According to LDA, wurtzite-structure AlN containing 12.5 at.% magnesium and 4.17 at.% tungsten relative to total cations (stress-free, one quasi-random Al40Mg6W2N48 cell, single domain) (remark: not checked against measurements) has an elastic constant C11 of 346 GPa, an elastic constant C12 of 138 GPa, an elastic constant C13 of 115 GPa, an elastic constant C33 of 276 GPa and an elastic constant C44 of 103 GPa.
According to r²SCAN, an In atom (bonded to 5 O at 2.08 to 2.20 Å) in amorphous In2O3 (defect-free, quenched sample 1) (remark: such values missed their lab check, which had only other elements; a learned potential made the glass) has a quadrupole coupling C_Q of ¹¹⁵In of 114 MHz and a field-gradient asymmetry η of 0.28.
At the r²SCAN on HSE06 geometries level, a V_Si center in quartz (SiO2) (P3221, no. 154) (charge -3, spin 1/2, about C1 symmetry, nucleus: Si with 4 O at 1.61 to 1.62 Å, part of the defect, 3.88 Å from the atom with the most spin) (remark: HSE06, which gave the structure, may spread the hole too far; the isotropic part lacks core polarization) shows an isotropic ²⁹Si hyperfine coupling a of 0.03 MHz and an axial ²⁹Si hyperfine coupling b (A∥ = a + 2b) of -0.22 MHz.
At the PBEsol ΔSCF on r²SCAN+rVV10 geometries level, a surface Ir atom (bonded to H and 9 Ir; level with the adsorbate-free surface's top heavy atom; one of 2 alike) beside reacted PH3 (split into PH2 (on Ir) and H (on Ir)) on bare (111)-oriented iridium surface (coverage 0.98 per nm²) (remark: its lab check passed, but had no case like this; other products may be lower) shows a core-level Ir 4f7/2 binding energy (from the Fermi level, calibrated to one measured line) of 60.32 eV and a core-level Ir 4f7/2 binding-energy shift (relative to the substrate's own line) of -0.49 eV.